Computed values

Within HSE, Co6BSn2(111) surface in Fm-3m, cubic (4.3 Å thick film) (remark: doubtful: it includes the strain energy of another functional's geometry) is found to have a surface energy σ of 0.23 J m⁻².
Within r2SCAN+SOC, the (11-20) surface of BeZn2SeTe2 in P3m1 (10.2 Å film) (remark: doubtful: it includes the strain energy of another functional's geometry) is found to have a surface energy σ of 0.33 J m⁻².
NiMoSrP2(100) surface in I-4m2, tetragonal (5.8 Å thick film) was studied in HISS (remark: doubtful: it includes the strain energy of another functional's geometry), where its surface energy σ equals 1.52 J m⁻².
In4PdIrBa2(010) surface in Amm2, orthorhombic (11.3 Å thick film) was studied in PET-OMat-S (machine-learned potential), where its surface energy σ equals 0.70 J m⁻².
Within r²SCAN, AcNaTe2(11-20) surface in R-3m, rhombohedral (9.4 Å thick film) is found to have a surface energy σ of 0.58 J m⁻².
SnPbTe2(11-20) surface in R3m, rhombohedral (4.4 Å thick film) was studied in vdW-DF2 (remark: doubtful: it includes the strain energy of another functional's geometry), where its surface energy σ equals 0.21 J m⁻².
HfK2H6(10-10) surface in P-62m, hexagonal (16.3 Å thick film) was studied in revTPSS (remark: doubtful: it includes the strain energy of another functional's geometry), where its surface energy σ equals 0.40 J m⁻².
Within mBEEF, Co3Ru2(100) surface in C2/m, monoclinic (3.6 Å thick film) (remark: doubtful: it includes the strain energy of another functional's geometry) is found to have a surface energy σ of 2.61 J m⁻².
AlGa3Zr3(100) surface in C2/m, monoclinic (9.7 Å thick film) was studied in LDA (remark: doubtful: it includes the strain energy of another functional's geometry), where its surface energy σ equals 1.92 J m⁻².
Within r2SCAN+rVV10+SOC, Au5Pd7(100) surface in C2/m, monoclinic (19.2 Å thick film) (remark: doubtful: it includes the strain energy of another functional's geometry) is found to have a surface energy σ of 1.76 J m⁻².
Within LDA, Ni2Mn(001) surface in I41/amd, tetragonal (10.8 Å thick film) (remark: doubtful: it includes the strain energy of another functional's geometry) is found to have a surface energy σ of 2.65 J m⁻².
GaScMg(10-10) surface in P-62m, hexagonal (12.0 Å thick film) was studied in LDA (remark: doubtful: it includes the strain energy of another functional's geometry), where its surface energy σ equals 1.52 J m⁻².